Computed values

| Compound | Space group | System | Functional | Remark | Result |
|---|---|---|---|---|---|
| the first intermediate in the aqueous cleavage of the Si-P bond of Si(OH)3-PH2 (a cluster model of phosphorus-doped silicon) by OH⁻ | - | 3 further explicit waters, etchant at 1 mol/L, associative path; at this point: adduct | B3LYP-D4/C-PCM | - | silicon–phosphorus separation along the bond to the leaving group 2.296 Å |
| tungsten silicide | I4/mmm | H_i diffusion | r2SCAN+rVV10 on rescaled r2SCAN geometries | not checked against measurements | diffusion barrier in the (001) plane without zero-point correction 0.32 eV; activation energy for migration in the (001) plane including r2SCAN zero-point energy 0.32 eV |
| theta-aluminum(III) oxide | - | aluminum-site magnesium (MgAl), charge 0, spin 1/2, on the Al site with 6 O at a mean 1.93 Å, about C1 symmetry, nucleus: O with 3 Al at 1.77 to 1.87 Å, 2.64 Å from the atom with the most spin | r2SCAN on HSE06 geometries | HSE06, which gave the structure, may spread the hole too far; in a test radical the isotropic part was over 25% off the all-electron value | ¹⁷O A_iso -11.1 MHz; electron–nuclear dipolar coupling constant T for ¹⁷O (A∥ = A_iso + 2T) -10.7 MHz |
| the gas-phase protolysis WO(OH)2F2 + H2O → WO(OH)3F + HF | - | - | CCSD(T)//ωB97X-D3(BJ) | the same calculation in ωB97M-V missed its lab check on transition metals' reaction enthalpies | heat of reaction ΔH at 298 K 23.7 kJ/mol |
| In2O3 (Ia-3) with Br on 1.04% of the O sites (4.8×10²⁰ cm⁻³) | - | periodic array of neutral dopants, at the undoped r2SCAN lattice, no spin-orbit coupling | TASK on r2SCAN geometries | the same calculation in HSE06 missed its lab check | calculated Eg(doped) − Eg(undoped), taken between host-like band edges -0.020 eV |
| Mo atom inserted into amorphous As2Se3 | - | q = 0, cell-to-cell mean | DD-PBE0 on r2SCAN geometries | not checked against measurements; a learned potential made the glass; a saddle is unconfirmed; a lower path may be missing; the guest binds to a flaw of the glass in some cells; the glass settles at the lowest site, which raises the barrier | migration barrier over 10 Å from the lowest-energy site 2.42 eV |
| elemental silicon | - | nitrogen-germanium pair (N_i–Ge_Si), μ_tot(q = 0) = 1 μB, μ_tot(q = -1) = 0 μB, q = 0 in a metastable atomic configuration | r2SCAN | such barriers missed their lab check, and real ones can be far lower | Marcus barrier height for electron trapping at the defect with charge 0 0.67 eV; nonradiative hole capture barrier in the Marcus approximation, charge state -1 before capture 0.00 eV |
| gaseous Si(tBu)Cl2 | - | name: (tert-butyl)dichlorosilicon | G0W0@ωB97X-D3(BJ)//ωB97X-D3(BJ) | not checked against measurements | vertical ionization energy from occupied level 7 (counted from the HOMO, degenerate levels as one) 12.6 eV; vertical ionization energy from occupied level 8 (counted from the HOMO, degenerate levels as one) 12.8 eV; vertical ionization energy from occupied level 9 (counted from the HOMO, degenerate levels as one) 13.5 eV; vertical ionization energy from occupied level 10 (counted from the HOMO, degenerate levels as one) 13.7 eV; vertical ionization energy from occupied level 11 (counted from the HOMO, degenerate levels as one) 14.2 eV; vertical ionization energy from occupied level 12 (counted from the HOMO, degenerate levels as one) 14.3 eV |
| SiH2Cl2 adsorbed on Si-terminated C54-TiSi2(111) precovered with 10.3 CH3 per nm² | - | 1.36 nm² cell | r2SCAN+rVV10//rev-vdW-DF2 | the same calculation in rev-vdW-DF2 missed its lab check on clean surfaces; the surface itself rearranges; the layer rearranges into a lower form than its reference; an adsorbed state may be short-lived; the layer has a lower arrangement that the search missed; may include a further rebuilding of the surface; it binds differently on the clean surface | shift in adsorption energy vs. the clean surface (positive if weaker) 0.18 eV |
| TaN | P-62m | C migration by the interstitial mechanism, at rest C takes a site of N and pushes that atom out, in the slowest direction, within the (001) plane | r2SCAN + harmonic transition-state theory | not checked against measurements; the lowest interstitial has a host atom off its site, which may take a high barrier to reach; in the undisturbed crystal it would dissolve less, bind to vacancies much more strongly and perhaps move faster; one saddle of the network is mostly a move of host atoms, with an assumed prefactor; a lower path may have been missed; most of the impurity would be trapped at vacancies, so a measured diffusivity would be lower; reaching this path from the most stable site may cost more | log₁₀[D(100 °C)/(m² s⁻¹)] -73.8; log₁₀[D(400 °C)/(m² s⁻¹)] -43.7; log₁₀[D(800 °C)/(m² s⁻¹)] -29.8; diffusion activation energy Q (from the slope of the Arrhenius plot at 400 °C) 5.00 eV; log10 D0 (D0 in m²/s, T = 400 °C) -6.3 |
| Be on W's site in amorphous Ni55W45 | - | mean over sites | r2SCAN | not checked against measurements; a learned potential made the glass; only 1 site gave a value | E_f of the substitutional defect relative to bulk Be and bulk W 0.19 eV |
| intermediate of the gas-phase silylation Ir(acac)(cod) + SiHCl3 → Ir(SiCl3)(cod) + Hacac | - | singlet, whose only reacting bonds are the old Ir-O and the new Ir-Si; Hacac: acetylacetone (enol), acac: acetylacetonate, cod: 1,5-cyclooctadiene | ωB97M-V//ωB97X-D3(BJ) | not checked against measurements | relative enthalpy ΔH at 298 K (isolated reactants taken as zero) -94.2 kJ/mol |
| near-interfacial V_O (Cl added) in Al2O3/Si(001) | - | a-Al2O3 region, 0.2 Å from interface 1 (top face of Si(001) facing Al2O3) | TASK | one site in one model; shallow levels aren't counted | charge state of lowest formation energy with EF at the silicon valence band edge 1 e; equilibrium defect charge for the Fermi level at EC of Si -1 e |
| amorphous oxide with a metal composition of In:Ga:Zn = 2:1:2 | - | O atom (bonded to 2 In and 1 Zn; to 2 In and 2 Zn without the defect; 3.80 Å from the defect) at interstitial H (charge +1; as a hydroxyl; nearest metals Zn at 2.5 Å, Zn at 2.6 Å, In at 2.8 Å, In at 2.8 Å and In at 3.2 Å) | r2SCAN | not checked against measurements; a learned potential made the glass; includes a lasting rearrangement of the glass; without the cell's charged background, about 0.2 eV higher per unit of positive charge; with the core hole its sign may differ | initial-state oxygen 1s core-electron binding energy minus its mean value in the film without defects -0.04 eV; initial-state O 1s core-level binding energy shift relative to the same atom in the defect-free structure -0.38 eV |
| CF2C(O)CHC(CF)O adsorbed on Al/Cu-terminated θ-CuAl2(101) | - | - | rev-vdW-DF2 | this method missed its lab check | E_f (vs. H2O(g), CH4(g), HF(g), H2(g)) 8.09 eV |
| zinc blende Si0.5Ge0.5 | F-43m | silicon-site iridium (IrSi), an ordered alloy, charge 0, spin 1/2, about C3v symmetry, nucleus: Si with 4 Ge at 2.39 to 2.40 Å, 4.03 Å from the atom with the most spin, mean of 3 alike | HSE06 | - | spin density integrated over the atom's Voronoi cell 0.046 electrons; net s-electron spin within the atom's projector augmented-wave sphere 0.005 electrons; p-orbital spin population in the atom's PAW sphere 0.016 electrons; Nd↑ − Nd↓ in the atom's PAW sphere 0.001 electrons |
| bare RuO2(110) | - | ordered monolayer of the thiol C4H10S (R-SH → RS* + H*, R = butyl, H* on a surface anion), 5.1 molecules per nm², 2 per cell | rev-vdW-DF2 | not checked against measurements; r2SCAN+rVV10's magnetism here may be an artefact; without spin, though the layer may be magnetic | energy change per molecule on reaction of the gas with the uncoated surface (negative if energy is released) -2.11 eV; area-normalized reaction energy with respect to the uncoated substrate and the vapor (negative values favorable) -10.7 eV/nm² |
| α-Ga2O3 (R-3c) containing 1.3×10²¹ cm⁻³ substitutional Sn on Ga sites (3.12% site fraction) | - | periodically repeated neutral dopants, lattice constants fixed at the undoped r2SCAN values, no SOC | r2SCAN | the same calculation in HSE06 missed its lab check | optical effective mass for the same electron doping modeled by a rigid Fermi-level shift in the undoped host 0.438 m₀; rigid-band unscreened plasma energy of the pristine host at equal electron density 2.02 eV |
| reaction of Al(C2H5)* with H* forming Al* and C2H6* on Al/Ru-terminated RuAl(110) | - | - | optB88-vdW//rev-vdW-DF2 | the same calculation in rev-vdW-DF2 missed its lab check | activation energy Ea (reference: reactants adsorbed separately) 1.69 eV |
| glassy TiSi2O6 | - | one H2O molecule, static geometry at the minimum-energy site of one simulation cell, centre 2.32 Å from the closest atom of the guest-free glass, closest contact H···O = 1.58 Å | r2SCAN+rVV10 | a learned potential made the glass | q_Bader(molecule) 0.03 e; largest bond distance within the molecule 0.987 Å; maximum atomic displacement of the glass 0.18 Å; distortion energy of the glass matrix 0.45 eV |
| Co atom inserted into amorphous Hf2Si2O5N2 | - | lowest-energy site per supercell, averaged over supercells | r2SCAN+rVV10 on r2SCAN geometries | not checked against measurements; a learned potential made the glass | (2+/+) CTL above the VBM 1.85 eV; (+/0) CTL above the VBM 2.19 eV; acceptor ionization energy (0/-) 2.55 eV |
| diamond (carbon) | - | nitrogen-germanium pair (NC–GeC), charge 0, spin 1/2, about Cs symmetry, nucleus: C with 3 C at 1.49 Å, with the most spin | DD-PBE0 on HSE06 geometries | - | isotropic HFCC for ¹³C 168 MHz; ¹³C anisotropic hyperfine parameter b (A∥ = a + 2b) 66.9 MHz; spin density integrated over the atom's Voronoi cell 0.558 electrons |
| bixbyite diindium trioxide | - | indium-site iridium (IrIn), charge +1, spin 1/2, on the In site with 6 O at a mean 2.18 Å, about Ci symmetry, nucleus: O with 1 Ir at 2.00 Å and 3 In at 2.22 to 2.29 Å, 2.0 Å from the atom with the most spin, mean of 2 alike | HSE06 | - | oxygen-17 hyperfine interaction tensor eigenvalue closest to zero 4.45 MHz; ¹⁷O A-tensor eigenvalue of intermediate magnitude 6.91 MHz; largest-magnitude principal value of the ¹⁷O hyperfine tensor -25.1 MHz; core contribution to the ¹⁷O Fermi contact term 6.94 MHz |
| MgZnSe2 | P-4m2 | Sc on Mg's site, an ordered alloy | r2SCAN+rVV10 with HSE06 band edges | a further charge may be stable; this method missed its lab check | max. stable charge state q 1 e; lower limit of the stable charge states 0.00 e |